Task: estimate the MACE-MPA-0 (machine-learned potential) result for N2RuW [P4/mmm].
Answer: volume 10 Å³ per atom

Q: What does r²SCAN give for GeN8Si3Sn2 [Pm]?
A: The volume is 12 Å³ per atom.